DFT results

| Compound | Symmetry | System | Theory | Result |
|---|---|---|---|---|
| NaLa$_{20}$Ag$_{3}$S$_{32}$(102) slab | #82 | - | DFT-r2SCAN | surface energy γ 0.68 J m⁻² |
| Mg$_{3}$CdTe$_{4}$(210) slab | #215 | - | DFT-r2SCAN | surface energy γ 0.43 J m⁻² |
| Fe$_{3}$Al$_{2}$ | #166 | - | DFT-r2SCAN | magnetic moment 1.26 Bohr magnetons per atom |
| NbBe(210) slab | #221 | - | r2SCAN+rVV10 | surface energy γ 2.61 J m⁻² |
| Bi2MgTiO6 | Pc | - | r2SCAN+rVV10 | modulus of rigidity (G) 59 GPa; E-modulus 149 GPa |
| K$_{2}$Hf$_{3}$Se$_{6}$ | #162 | - | DFT-r2SCAN | modulus of rigidity (G) 24 GPa; E-modulus 61 GPa |
| PbZrO$_{4}$ | #88 | hydrogen interstitial defect (H$_{i}$) | the study of a defect (r2SCAN+rVV10, against HSE06's band edges) | mid-gap defect formation energy in the most favourable chemical-potential limit 0.46 eV |
| LuTi15O32 | P-4m2 | - | r2SCANh | computed electronic band gap 0.30 eV |
| IrAsTe | #198 | - | r2SCAN+rVV10 | mean atomic volume 19.7 Å^3/atom |
| La$_{2}$Ti$_{3}$O$_{9}$(310) slab | #12 | - | DFT-r2SCAN | surface energy γ 1.05 J m⁻² |
| HfZr | #123 | - | DFT-r2SCAN | ΔE$_{f}$ 0.08 eV atom⁻¹ |
| Cu4GaAl3(SO4)8 | C2/m | (100) surface | DFT-r2SCAN | surface energy γ 0.39 J m⁻² |